Computed values

ZrO2 (polar orthorhombic Pca2₁) doped with Fe on 6.25% of the cation sublattice and charge-balanced by vacancies on 1.56% of O sites, stress-free, one quasi-random Zr30Fe2O63 cell, lowest unconstrained path found for polarization reversal in 32 formula units
functional: PBEsol
remark: not checked against measurements
polarization reversal barrier: 28.7 meV per formula unit

Si–O bond cleavage in Si(OSiH3)F2-OSiH3 (a cluster model of SiO2) by H3PO4 together with H3O⁺ in aqueous solution, 3 further explicit waters, etchant at 1 mol/L, its parts already together, associative path
functional: ωB97M-V/C-PCM//B3LYP-D4
remark: this method missed its lab check; in ωB97M-V/SMD it lies below a neighboring minimum, so is no barrier from that side
free energy of the Si–O bond-forming transition state TS1 relative to the isolated reactants at 25 °C: 80.7 kJ mol⁻¹
ΔG‡(TS2, H transfer) measured from the separated reactants at 25 °C: 55.0 kJ mol⁻¹

bare Mo(110), intact adsorbed AsH3, coverage 0.89 per nm²
functional: r²SCAN on r²SCAN+rVV10 geometries
remark: at best metastable, as a reacted form is lower
work function of the adsorbate-covered surface: 4.17 eV

reduced-density amorphous InGaZnO4 (ρ = 5.24 g cm⁻³), O atom (bonded to 3 In and 1 Ga at 1.83 to 2.61 Å), defect-free, quenched sample 8
functional: r²SCAN
remark: such values missed their lab check; a learned potential made the glass
¹⁷O quadrupole coupling constant (C_Q): -2.66 MHz
η_Q: 0.58

amorphous In-Ga-Zn-O (In:Ga:Zn = 3:1:2), O atom (bonded to 2 In and 1 Ga; to 3 In and 1 Ga without the defect; 1.92 Å from the defect) at an O vacancy (charge +2; the missing O was bonded to 2 In, 1 Ga and 1 Zn; nearest metals In at 2.1 Å, In at 2.3 Å, Ga at 2.4 Å, Zn at 2.9 Å and Ga at 3.3 Å)
functional: r²SCAN
remark: not checked against measurements; a learned potential made the glass; includes a lasting rearrangement of the glass; without the cell's charged background, about 0.2 eV higher per unit of positive charge; with the core hole its sign may differ
initial-state oxygen 1s core-electron binding energy minus its mean value in the film without defects: 0.48 eV
O 1s binding energy shift in the initial-state approximation, relative to the same atom without the defect: 0.23 eV

O interstitial in an amorphous In-Ga mixed oxide (In:Ga = 1:1 by moles of metal), at a site where it rests at charge 0 as a peroxide ion, with O bonded to Ga at 1.90 Å, In at 2.43 Å, and O bonded to In at 2.12 Å, In at 2.14 Å
functional: DD-PBE0
remark: a learned potential made the glass; not checked against measurements, and a related check on crystals missed; one site in one model
(0/2-) thermodynamic transition level below the conduction band edge: 1.12 eV
(0/2-) thermodynamic transition level above the valence band edge: 2.37 eV

borophosphosilicate glass with three B and two P to 14 Si (modelled as Si28B6P4O75), reaction B-O + NH3 → B-NH2 + H-O of one molecule with one B-O bond, mean over 3 typical bonds
functional: PBE0-D3(BJ) on r²SCAN+rVV10 geometries
remark: barely checked against measurements; the glass is a bond-switching model; probably about 0.2 eV too low, to judge by coupled cluster on molecules; at some sites it includes the molecule's move from another atom, where it may react more easily
ΔE‡ relative to the molecule's lowest minimum beside the bond: 1.75 eV

amorphous Si3N4 with surface densities of 4.3 NH2 and 4.3 NH per nm², HfCl4 adsorbed on a full inhibitor layer of acetylacetone (enol) (bound by Hacac + NH2* → C5H7O2* + NH3; 3.4 per nm²), 1.16 nm² cell
functional: transition-state theory on HSE06-D3(BJ)//r²SCAN+rVV10
remark: not checked against measurements; one patch of a glass that a learned potential made; the slab has a lower form; with estimated vibrations
Arrhenius activation energy E_a,des for desorption of the intact molecule, T = 250 °C: 1.49 eV
log10 of the rate constant for non-dissociative desorption in s⁻¹ at 150 °C: 1.1
log10 of the rate constant for non-dissociative desorption in s⁻¹ at 250 °C: 4.5
log10 of the rate constant for non-dissociative desorption in s⁻¹ at 350 °C: 6.8

gaseous GaO, name: gallium monoxide
functional: ωB97M-V//ωB97X-D3(BJ)
EA (adiabatic): 2.51 eV

non-crystalline SiO2 with 4.1 surface OH groups per square nanometer, reaction O-H* + MoO2Cl2 → O-MoO2Cl* + HCl at a full inhibitor layer of butanoic acid (bound by nPrCOOH + OH* → C4H7O2* + H2O; 3.4 per nm²), 1.45 nm² cell
functional: optB88-vdW//r²SCAN+rVV10
remark: not checked against measurements; an unconfirmed saddle; one patch of a glass that a learned potential made; the slab has a lower form
transition-state energy referenced to the reactants at infinite separation: 0.76 eV
activation barrier from the adsorbed state: 1.66 eV

hydrogenated silicon-rich silicon nitride (SRN, a-SiN:H, H atomic fraction 13%) represented by Si52N56H16, one H2O molecule, at one cell's bottleneck, in a ring of 8 Si and 6 N atoms, centred 1.73 Å from the nearest atom of the undisturbed glass, closest contact H to H 1.19 Å, at the transition state
functional: r²SCAN+rVV10
remark: the glass is a bond-switching model; for the intact gas, which may also react with the glass
ω_harm of the guest (7th highest mode, fixed host): 580 cm^-1
ω_harm of the guest (8th highest mode, fixed host): 440 cm^-1

reaction Ni(cyclo[C(CHCH3)CHCHCHCH])* → Ni* + cyclo[C(CHCH3)CHCHCHCH]* on Al/Ni-terminated NiAl(110) precovered with 2.1 I per nm², 0.94 nm² cell
functional: RPBE//rev-vdW-DF2
remark: only an estimate, as no saddle converged
activation energy from the adsorbed reactant: 2.04 eV
reverse barrier height, E_b,rev, from products at infinite separation on the surface: 1.02 eV
coverage-induced shift of the transition-state energy from its clean-surface value, both relative to the gas phase: 0.43 eV

complexation equilibrium [Hg(H2O)6]²⁺ + C2H4NO2⁻ ⇌ [Hg(C2H5NO2)(OH)]⁺ + 5 H2O in water, ligand, in any protonation state: glycinate
functional: ωB97M-V/SMD//B3LYP-D4 with no outer waters
remark: this method missed its lab check; the method's mean absolute error on like measurements is 8.1 log units
common logarithm of the equilibrium binding constant at 25 °C: 18.8
standard reaction free energy ΔG° at 25 °C: -107.5 kJ mol⁻¹

GaAs [F-43m], ordered alloy with Mg on 1 of 8 Ga sites, neutral Ga7MgAs8 cell of symmetry F-43m, in tension along [111], other stresses relaxed
functional: r²SCAN
lateral strain in the [1-10] direction at 14.4% elongation: -2.3 %
lateral strain in the [1-10] direction at 15% elongation: -2.3 %
lateral strain in the [1-10] direction at 15.6% elongation: -2.4 %
lateral strain in the [1-10] direction at 16.2% elongation: -2.4 %
lateral strain in the [1-10] direction at 17.5% elongation: -2.4 %

zirconium trialuminide (ZrAl3) [I4/mmm], (103) surface, outer planes as cut: Al/Al/Al/Al at depths of 0.0/0.4/0.8/1.2 Å, number 2 by rising energy of 2 such terminations, which differ deeper down, axes: 4.0 × 4.0 × 17.3 Å
functional: optB88-vdW//rev-vdW-DF2
remark: not checked against measurements
surface energy per unit area (at mid-range chemical potentials): 1.51 J/m^2

RuAl [Pm-3m], free-standing 0.45 nm thick (100) film, 3 atomic layers, both faces Al-terminated, 300 K, current along [011]
functional: r²SCAN
remark: not checked against measurements; magnetic here, unlike the bulk, perhaps spuriously
ballistic conductance per width G/W at -0.2 eV relative to the Fermi level: 2.44 G₀/nm
ballistic conductance per width G/W at -0.1 eV relative to the Fermi level: 2.92 G₀/nm
ballistic conductance per width G/W at +0.1 eV relative to the Fermi level: 3.22 G₀/nm
ballistic conductance per width G/W at +0.2 eV relative to the Fermi level: 3.37 G₀/nm

free-standing HfO2 slab (parent phase: non-polar orthorhombic Pbcn, orientation: (111), cation layers: 5), indexed on a 4.9 × 5.7 × 5.2 Å cell, at +1.5% biaxial strain, bare
functional: LDA on r²SCAN+rVV10 geometries
remark: not checked against measurements
surface energy per unit area (mean of both faces, relative to the equally strained crystal): 1.56 J/m^2
energy relative to the unstrained bulk monoclinic (P21/c) phase: 699.6 meV per cation
ΔE_bulk of the parent crystal at the same strain vs. the strain-free m-phase (P21/c): 217.5 meV per cation
absolute vacuum-level difference between the two surfaces: 0.00 eV

H-terminated Si(111) with one H per top-layer Si atom, reaction Si-H* + HfCl4 → Si-HfCl3* + HCl (ligand exchange on a hydrogen-ended surface), 1.15 nm² cell
functional: transition-state theory on HSE06-D3(BJ)//r²SCAN+rVV10
remark: not checked against measurements
log₁₀ of the rate of crossing the barrier from the gas, per free site, in s⁻¹, at p = 1 Torr and T = 100 °C: -17.8
log₁₀ of the rate of crossing the barrier from the gas, per free site, in s⁻¹, at p = 1 Torr and T = 200 °C: -13.7
log₁₀ of the rate of crossing the barrier from the gas, per free site, in s⁻¹, at p = 1 Torr and T = 300 °C: -11.0
log₁₀ of the rate of crossing the barrier from the gas, per free site, in s⁻¹, at p = 1 Torr and T = 400 °C: -9.1
log10 of the rate constant in s⁻¹ from the adsorbed state at 100 °C: -13.2
log10 of the rate constant in s⁻¹ from the adsorbed state at 200 °C: -7.8

the gas-phase dissociation ZrCl3(dmp) → ZrCl2(dmp) + Cl, dmp: 3-dimethylaminopropyl
functional: PBE0-D3(BJ)//ωB97X-D3(BJ)
remark: not checked against measurements
0 K bond dissociation energy: 4.84 eV

4H-SiC:Ga (P63mc, 1.56% of C sites, [Ga] = 7.6×10²⁰ cm⁻³), periodic array of neutral dopants, site beside 4 Si (hexagonal), at the undoped r2SCAN lattice, site symmetry 3m, no spin-orbit coupling
functional: r²SCAN
remark: not checked against measurements; another form is close in energy, and other methods may prefer it
change in energy on doping of the lowest minority-spin level arising from the splitting of the conduction band edge: -0.079 eV
minority-spin spectral weight of the lowest CBM sublevel: 30 %
doping-induced shift of the second-lowest level of the split conduction band edge (minority spin): 0.044 eV
minority-spin spectral weight carried by the second-lowest level arising from the splitting of the conduction band minimum (CBM): 66 %

amorphous gallium zinc oxide with an atomic Ga:Zn ratio of 5:1, hydroxyl's H at interstitial H (charge -1; with two electrons trapped on metals)
functional: r²SCAN
remark: such values missed their lab check, which had only other elements; a learned potential made the glass; some sites may ionize in a larger cell; some sites include a lasting rearrangement of the glass; most sites are probably less stable than at charge +1
absolute ²H quadrupole coupling constant C_Q, averaged over 8 sites: 0.279 MHz
²H C_Q magnitude (min. of 8 sites): 0.262 MHz
²H nuclear quadrupole coupling constant C_Q (absolute value, maximum over 8 sites): 0.300 MHz
standard deviation (1σ) of the magnitude of the ²H quadrupolar coupling constant C_Q over 8 sites: 0.012 MHz
size of the quadrupole coupling C_Q of ²H (mean over the 4 sites where its O is bonded to 2 Ga): 0.275 MHz
²H C_Q magnitude (mean of the 3 sites on O bonded to 1 Ga and 1 Zn): 0.288 MHz

polar orthorhombic (Pca21) Hf0.5Zr0.5O2 with Pb on 3.12% of the cation sites and compensating vacancies on 1.56% of the O sites, stress-free, one quasi-random Zr16Hf15PbO63 cell, single domain, axis 1 the long one and 3 along the polarization as counted from fluorite
functional: PBEsol
remark: not checked against measurements
piezoelectric coefficient e33: -1.37 C/m2
piezoelectric coefficient e31: -1.54 C/m2
piezoelectric coefficient e32: -1.67 C/m2
piezoelectric coefficient e15: -0.24 C/m2
piezoelectric coefficient e24: 0.70 C/m2

wurtzite Al0.67Sc0.33N with 50% Ga on the cation sublattice, stress-free, one quasi-random Ga24Sc16Al8N48 cell, single domain
functional: PBEsol
remark: the same calculation in r2SCAN+rVV10 missed its lab check
33 component of the piezoelectric strain tensor d: 15.3 pm/V
31 component of the piezoelectric strain tensor d: -5.9 pm/V
15 component of the piezoelectric strain tensor d: -3.4 pm/V
effective piezoelectric coefficient d33,f of a clamped film along c: 8.60 pm/V

gaseous BMe2(OH2)⁺, singlet, cation of: aquadimethylboron
functional: ωB97X-D3(BJ)
distance between the central B atom and a coordinating C atom: 1.538 angstrom
B–O separation: 1.499 angstrom
C–B–C valence angle: 133 °
θ_C-B-O: 114 °